compound; case; functional; remark; (+2/0) charge-state transition level above the valence-band edge of β-Ga2O3 [eV]
vacant oxygen site near the boundary between amorphous SiO2 and the (010) face of β-phase Ga2O3; layer: amorphous SiO2, distance from interface 1: 1.5 Å, bonded atoms: 2 Si; TASK; "one site in one model; includes a wider rearrangement of the stack; the same calculation in HSE06 missed its lab check"; 1.12